aqueous oxidation of the Si-H bond of Si(CH3)3-H (a cluster model of hydrogen-rich SiC or SiCO) by peracetic acid, 3 additional explicit water molecules, 1 M etchant, single-step oxidation; ωB97M-V/SMD//B3LYP-D4 (remark: this method missed its lab check; B3LYP-D4 and ωB97M-V disagree, so the saddle may be misplaced; probably too high, as this functional overestimates saddles with a long O-O bond); Gibbs energy barrier at 25 °C (largest rise from the reactants or any minimum reached first): 128.0 kJ/mol; log10 of the Eyring rate per bond in s⁻¹ (25 °C, 1 mol/L of etchant): -9.6; log10 of the second-order Eyring rate constant per bond in L mol⁻¹ s⁻¹ (25 °C, dilute limit): -9.6
amorphous In-Ga-Zn oxide (In:Ga:Zn = 2:3:1), O atom (bonded to 1 In and 2 Ga; 3.02 Å from the defect) at an O vacancy holding two H (charge +2; as one H on metal and a hydroxyl; the missing O was bonded to 1 In and 2 Ga; nearest metals Ga at 1.8 Å, In at 2.2 Å, Ga at 2.5 Å, Ga at 3.4 Å and Ga at 3.8 Å); DFT (r2SCAN) (remark: such values missed their lab check; a learned potential made the glass); quadrupole coupling C_Q of ¹⁷O: 5.96 MHz; field-gradient asymmetry η: 0.53
reaction H2* + Cl* → HCl* + H* on Al-terminated Ni2Al3(10-11); optB88-vdW//rev-vdW-DF2 (remark: the same calculation in rev-vdW-DF2 missed its lab check; the top lies below the separated reactants or products); activation barrier from the separately adsorbed reactants: 1.43 eV
rutile GeO2 in P42/mnm, Zn on Ge's site, charge +1, spin 3/2, about C2h symmetry, nucleus: O with 2 Ge at 1.84 to 1.89 Å and 1 Zn at 1.95 Å, 2.53 Å from the atom with the most spin, mean of 2 alike; hybrid DFT (HSE06); net p spin on the atom (in its PAW sphere): 0.176 electrons
reaction [Cr(NO3)(H2O)5]²⁺ + NO3⁻ ⇌ [Cr(NO3)2(H2O)4]⁺ + H2O in aqueous solution, ligand, in any protonation state: nitrate; r2SCAN-D4/SMD//B3LYP-D4 with 12 explicit outer waters (remark: the same calculation in ωB97M-V/SMD missed its lab check; the method's mean absolute error on like measurements is 2.9 log units); log10 of the binding constant at 25 °C: 3.2
uncovered (110) face of molybdenum, C atom (in C2H6N; bonded to 3 H and N; one of 2 alike) of the adsorbed product of the step Hf(NMe2)4 → Hf(NMe2)3* + NMe2*, surface concentration Γ = 0.89 nm⁻²; RPBE ΔSCF on r2SCAN+rVV10 geometries (remark: not checked against measurements; the product may have lower forms); core-level C 1s binding-energy shift (relative to C bonded to 3 H and N in gaseous Hf(NMe2)4, a mean over 8 such atoms, after adding the adsorbate-free surface's work function): -1.00 eV
an adlayer of MoCp on Si-terminated Mo5Si3(110), 1.68 nm² cell; r2SCAN+rVV10//rev-vdW-DF2 (remark: not checked against measurements; may be too high, as it was run without spin); mean formation energy per adsorbate (0.6 per nm², against Mo(s), CH4(g) and H2(g)): 4.75 eV; mean formation energy per adsorbate (1.2 per nm², against Mo(s), CH4(g) and H2(g)): 4.74 eV; mean formation energy per adsorbate (1.8 per nm², against Mo(s), CH4(g) and H2(g)): 4.81 eV; mean formation energy per adsorbate (2.4 per nm², against Mo(s), CH4(g) and H2(g)): 4.83 eV; mean formation energy per adsorbate (3.0 per nm², against Mo(s), CH4(g) and H2(g)): 4.96 eV; mean formation energy per adsorbate (3.6 per nm², against Mo(s), CH4(g) and H2(g)): 5.30 eV
ruthenium (Ru) in P63/mmc, hexagonal, Mn randomly substituted for Ru, c = 3.1/100 per lattice site, FM starting guess, static ions, averaged over current directions, 1/ρ = 1/ρ_↑ + 1/ρ_↓; PBEsol + Kubo-Greenwood (remark: the extrapolation to zero broadening is over 20% unsure; spin mixing could raise it; may be somewhat high, as the method gives the perfect crystal a resistivity too; functionals differ widely on it); residual resistivity: 0.90 μΩ cm; residual resistivity per defect concentration: 0.29 μΩ cm per % of sites
Ge-Si bond breaking by acid hydrolysis (H3O⁺, aqueous) in the Ge(OH)3-SiH3 cluster model of SiGe, 3 additional explicit water molecules, 1 M etchant, dissociative pathway; r2SCAN-D4/SMD//B3LYP-D4 (remark: this method missed its lab check; probably too high, as the hydronium must stay beside the bond); Gibbs energy of the reactant complex relative to the separated reactants (25 °C): 12.5 kJ/mol; Gibbs energy of the first transition state relative to the separated reactants (Ge-Si breaks and H transfer, 25 °C): 208.5 kJ/mol; Gibbs energy of the intermediate relative to the separated reactants (with the bond broken and nothing in its place, 25 °C): 156.1 kJ/mol; Gibbs energy of the product complex relative to the separated reactants (25 °C): 21.0 kJ/mol
ordered Hf0.5Zr0.5O2 in Pc, monoclinic, W dopant on a Hf site (W(Hf)), polar orthorhombic phase, Hf and Zr in alternate (001) planes, charge 0, spin 1, about C1 symmetry, nucleus: Hf with 7 O at 2.03 to 2.26 Å, 3.5 Å from the atom with the most spin; r2SCAN on HSE06 geometries; net spin on the atom (in its Voronoi cell): 0.004 electrons
H interstitial near the SiO2/Si(001) interface (model 3), z = 1.3 Å into a-SiO2 (z = 0 at interface 1), nearest bonded atoms 1 Si at q = +1 and 1 Si at q = -1; TASK (remark: one site in one model; its rebonding leaves an atom further out short of a bond; the H stays a proton, with its electrons on the stack's own atoms; the same calculation in HSE06 missed its lab check); effective correlation energy U (charge 0): -0.52 eV
(100) surface of Si0.5Ge0.5 with each dimer capped by OH at silicon and H at germanium, the groups alternating sides along the row, Hf atom (bonded to 4 N, and to O of the surface) of intact adsorbed Hf(NMe2)4, surface concentration Γ = 0.82 nm⁻²; r2SCAN ΔSCF on r2SCAN+rVV10 geometries (remark: not checked against measurements; one random arrangement of the alloy; at best metastable, as a reacted form is lower; less sure, as electrons probably drifted into a level that the hole pulls down; less sure for a transition metal in a compound); core-level Hf 4f7/2 binding-energy shift (relative to Hf bonded to 4 N in gaseous Hf(NMe2)4): -0.10 eV; final-state (screening) part of the Hf 4f7/2 shift (relative to Hf bonded to 4 N in gaseous Hf(NMe2)4): -1.10 eV
Ge_Ti-doped TiO2 anatase (I41/amd) at 1.56% Ti-site occupancy (4.6×10^20 cm^-3), neutral dopants in a periodic supercell, undoped r2SCAN lattice parameters, without SOC; LAK on r2SCAN geometries (remark: the same calculation in HSE06 missed its lab check); calculated change in the band gap on doping (between the host-like band edges): 0.019 eV
clean monoclinic HfO2(-111) surface, N atom (bonded to 2 C and Hf, and to Hf of the surface; N-C 1.47 Å, N-Hf 2.28 Å, N-surface Hf 2.29 Å) of intact adsorbed HfCp(NMe2)3, surface concentration Γ = 0.76 nm⁻²; PBEsol ΔSCF on r2SCAN+rVV10 geometries (remark: not checked against measurements); core-level N 1s binding-energy shift (relative to N bonded to 2 C and Hf in gaseous HfCp(NMe2)3, a mean over 3 such atoms): 0.03 eV
6-layer WS2 stacked AbA CaC AbA CaC AbA BcB from the bottom up, atomic planes listed from the bottom, A/B/C for anions and a/b/c for cations; optB86b-vdW (remark: not checked against measurements; this method probably binds layers somewhat too strongly); interlayer binding energy (per interface): 25.13 meV/Å²
wurtzite gallium nitride in P63mc, hexagonal, Be–F complex (Be(Ga)–F(N)), charge -1, atom: F with 1 Be at 1.63 Å and 1 Ga at 1.97 Å, part of the defect; HSE06 ΔSCF on r2SCAN geometries (remark: such values missed their lab check, which had only other elements); core-level F 1s binding-energy shift (relative to F on N's site at charge +2): -2.64 eV
gaseous Cu(NH2)2I; PBE0-D3(BJ)//ωB97X-D3(BJ) (remark: spin-contaminated); energy of the triplet relative to the singlet: 13.8 kJ/mol
N2 adsorbed on bare Ni(111), coverage 1.20 per nm², intact; r2SCAN+rVV10; net Bader charge on the adsorbate: -0.20 e; work function change on adsorption: -0.05 eV; magnitude of the adsorbate's Hirshfeld spin moment: 0.03 μB
amorphous In-Ga-Zn-O (In:Ga:Zn = 4:1:1), Zn atom (bonded to 4 O; 2.46 Å from the defect) at an O vacancy holding two H (charge +2; as one H on metal and a hydroxyl; the missing O was bonded to 3 In and 1 Zn; nearest metals In at 2.1 Å, In at 2.3 Å, Zn at 2.3 Å, In at 2.6 Å and Ga at 3.3 Å); DFT (r2SCAN) (remark: not checked against measurements; a learned potential made the glass; without the cell's charged background, about 0.2 eV higher per unit of positive charge; with the core hole its sign may differ); initial-state Zn 1s binding-energy shift (relative to its element's mean in the defect-free film): 0.27 eV; initial-state Zn 1s binding-energy shift (relative to the same atom without the defect): 0.47 eV
chlorinated rutile TiO2(110), with 2.6 terminal Cl and 2.6 bridging Cl per nm², etch step *TiCl2 + HCl(g) → *TiCl2-Cl + H (on 1 O), where Cl is shared with Ti (HCl splitting its H-Cl bond), at a site where one Ti atom starts bonded to O at 1.83, O at 1.84, O at 1.96, O at 2.01, Cl at 2.47, Cl at 2.50 Å, 1.15 nm² cell; HSE06-D3(BJ)//r2SCAN+rVV10 (remark: not checked against measurements; a higher saddle may lie on the way; includes the strain of a crowded layer; other bonds change too; sensitive to the slab's thickness; the product isn't quite the equation's; the saddle covers only a later part of the step; the saddle covers only part of the step); reverse barrier: 1.01 eV
R3m InGaZnO4 with La substituted for 6.25% of the Ga atoms (7.7×10²⁰ cm⁻³), gallium and zinc occupying different crystal layers, neutral dopant superlattice, r2SCAN cell parameters of the undoped host, SOC excluded; TASK on r2SCAN geometries (remark: the same calculation in HSE06 missed its lab check); calculated change in the band gap on doping (between the host-like band edges): 0.074 eV
MoP in P-6m2, interstitial B, most stable site, B next to 3 P and 6 Mo; DFT (r2SCAN) (remark: rough, from a coarse k-mesh); relaxation volume: 4.0 Å³
uncoated W2N(001) in the tetragonal β-Mo2N structure type, ordered monolayer of the amine C12H27N (R-NH2 → RNH2*, R = dodecyl), packing density 3.64 molecules/nm², 2 per supercell; r2SCAN+rVV10 on rev-vdW-DF2 geometries (remark: not checked against measurements; the uncoated surface has a lower, rebuilt form); reaction energy per molecule (from the uncoated surface and the gas, negative if favourable): -2.44 eV
h-boron nitride, Al–N complex (Al(B)–N(B)), at the measured lattice, charge -1, spin 1/2, about C1 symmetry, nucleus: N with 3 N at 1.42 to 1.48 Å, part of the defect, 4.41 Å from the atom with the most spin; hybrid DFT (HSE06) (remark: this charge is never the stable one; a lower, rearranged state exists); principal ¹⁴N hyperfine value (smallest in size): 1.05 MHz; principal ¹⁴N hyperfine value (middle in size): 1.19 MHz; principal ¹⁴N hyperfine value (largest in size): 1.34 MHz; core-polarization part of the isotropic ¹⁴N hyperfine coupling: 0.06 MHz
amorphous silicon oxycarbide with 9% C and no H (modelled as Si42C10O64), reaction Si-O + H2S → Si-SH + H-O of one molecule with one Si-O bond, at one 1.63 Å bond picked as typical, with the attacked Si bonded to 4 O, and the leaving O to 2 Si at an angle of 134° to the bond; r2SCAN on r2SCAN+rVV10 geometries (remark: the same calculation in r2SCAN+rVV10 missed its lab check on reaction energies; the glass is a bond-switching model); reaction energy (from the free gas and the empty glass, negative if favourable): 1.90 eV
amorphous GeS2, one Cl2 molecule, at one cell's bottleneck, centred 2.57 Å from the nearest atom of the undisturbed glass, closest contact Cl to S 2.83 Å; r2SCAN+rVV10 (remark: not checked against measurements; a learned potential made the glass; for the intact gas, which may also react with the glass); barrier to permeation (highest point of the easiest path through the glass, relative to the free gas): 0.59 eV; barrier to diffusion (highest point of the easiest path through the glass, relative to the lowest site): 1.35 eV; zero-point correction to the barrier to permeation: 0.02 eV
β-gallium oxide in C2/m, monoclinic, Si–Zn complex (Si(Ga)–Zn(Ga)), charge +1, spin 1/2, on the Ga site with 4 O at a mean 1.84 Å and the Ga site with 4 O at a mean 1.84 Å, about C1 symmetry, nucleus: Ga with 4 O at 1.82 to 1.87 Å, 3.25 Å from the atom with the most spin; DD-PBE0 on HSE06 geometries (remark: the isotropic part lacks core polarization); isotropic ⁶⁹Ga hyperfine coupling a: -24.6 MHz; axial ⁶⁹Ga hyperfine coupling b (A∥ = a + 2b): 0.53 MHz
gaseous Y(bipy)(C6H9O2)3 (C6H9O2 has SMILES CCC(=O)C=C(C)[O-]), corresponding to a hypothetical crystal of space group P21/c with a primitive cell of 4 formula units, packed as in the Er analogue; rev-vdW-DF2; dipole moment: 6.19 D; mean Y-O bond length: 2.312 Å; mean Y-N bond length: 2.581 Å
iridium monosilicide (IrSi) in Pnma, orthorhombic, Au diffusion by exchange with a vacancy, Ir sublattice, paired with V_Ir, lattice parameters b < a < c, rich limits at the elemental references or the onset of spontaneous vacancy formation, other compounds not considered; RPBE on r2SCAN geometries (remark: the same calculation in r2SCAN missed its lab check; an upper bound; diffusion in real samples may be far faster); activation energy of diffusion with equilibrium vacancies (Ir-rich): 4.44 eV; activation energy of diffusion with equilibrium vacancies (Si-rich): 3.11 eV
one Ca atom on a free-standing 1H-WSe2 monolayer with an Se tetravacancy, two adjacent sites vacant in both the top and bottom faces; HSE06+rVV10 on r2SCAN+rVV10 geometries (remark: not checked against measurements; an electronic state is unsure; the highest hop lies on one face, not in the crossing; assumes that the spin changes freely; leaving the opening costs more); barrier to pass through the sheet from where it lands: 1.87 eV
F diffusion along the coincidence interface of Ru(0001) with Si-terminated 3C-SiC(111), matched at 4:3 surface cells, rotated by 30°, SiC strained by 1.4% and 1.4%; RPBE (remark: the same calculation in r2SCAN missed its lab check; an idealized interface; not relaxed in its magnetic state); segregation energy from its most stable site in bulk Ru (negative if bound): -2.90 eV
lone Fe adatom on the bare (010) face of NiSi (space group No. 62 in the Pnma setting, b shortest); rev-vdW-DF2 (remark: the same calculation in r2SCAN+rVV10 missed its lab check on barriers; probably depends on the cell's size; functionals disagree on its spin; the thin slab distorts; the surface is metastable, as it has a lower form); hopping diffusion barrier in the easiest direction: 1.278 eV; hopping diffusion barrier in the second easiest direction: 1.930 eV